| compound | space group | case | theory | remark | result |
|---|---|---|---|---|---|
| ordered MnSe0.5Te0.5 | P3m1 | - | DFT (LDA) | not the ground state | density of states within about 0.2 eV of the Fermi energy 0.552 states/eV per atom; average vF 1.458 10⁵ m/s; spin polarisation near the Fermi level -66.41 %; G_Hill 12.14 GPa; Hill-averaged Young's modulus 33.53 GPa; elastic constant C11 62.13 GPa |
| intermetallic WAl4 | I4/m | - | DFT (LDA) | - | cell volume per atom 14.8 Å³ per atom |
| Cs3SO4H | P-43m | - | DFT (r2SCAN) | - | hole effective mass (harmonic mean over directions) 0.579 mₑ; G_Hill 11.23 GPa; Hill-averaged Young's modulus 28.73 GPa; elastic constant C11 38.38 GPa; elastic constant C12 13.35 GPa |
| ordered Ta0.5Nb0.5As | Imm2 | -2.4% equibiaxial strain in (001) | hybrid DFT (HSE06) | - | cell volume per atom 16.8 Å³ per atom |
| Sc2GeTe | P3m1 | P3m1 ordered phase, 38% dissimilar pairs | BEEF-vdW | - | calculated bandgap 0.00 eV |
| intermetallic AuPd2NiSn2 | P3m1 | - | DFT (PBEsol) | - | formation enthalpy -0.34 eV atom⁻¹ |
| α-TiPt | - | -2% equibiaxial strain in (100) | MEAM (force field) | - | E_strained − E_unstrained 14.99 meV/atom; direction-averaged in-plane stress σip (positive for tension) -7.956 GPa |
| intermetallic AgCuBi | I4/mmm | -1.2% strain applied along the [100] axis | DFT (r2SCAN) | - | cell volume per atom 20.1 Å³ per atom |
| intermetallic USn | I4_1/amd | - | PBEsol+SOC | - | density of states within about 0.2 eV of the Fermi energy 2.073 states/eV per atom; maximum spin magnetic moment on a single atom 2.011 μ_B; maximum magnitude of the site-projected orbital moment 1.975 μ_B; energy difference ΔE with respect to the P4/mmm phase -30.38 meV/atom |
| CMn2 | C2/m | ++−− spin pattern | AM05 | - | magnetization M 0.00 μ_B/atom |
| silver trifluoride | C2/m | - | r2SCAN+D3(BJ) | - | avg. NN distance at the Ag site (6 neighbors) 2.077 Å |
| intermetallic Mg4Pt2GaSn | P-6m2 | +0.5% strain applied along the [1-100] axis | DFT (PBEsol) | - | calculated bandgap 0.00 eV |